DFT results

the gas-phase dissociation Mo(allyl)(CO)2⁺ → Mo(allyl)(CO) + CO⁺; ωB97M-V//ωB97X-D3(BJ) (remark: not checked against measurements; a ground state's spin is unsure); E_diss at 0 K: 9.26 eV
dissociation of gaseous PH(NH₂)⁻ into PH⁻ and NH₂; ωB97M-V//ωB97X-D3(BJ) (remark: not checked against measurements); E_diss at 0 K: 2.92 eV
fragmentation of gaseous POBr⁺ to PBr⁺ and a neutral O atom; ωB97M-V//ωB97X-D3(BJ) (remark: not checked against measurements); E_diss at 0 K: 4.71 eV
gas-phase dissociation Zr(OiPr)3⁻ → Zr(OiPr)2⁻ + OiPr; ωB97M-V//ωB97X-D3(BJ) (remark: not checked against measurements); E_diss at 0 K: 4.82 eV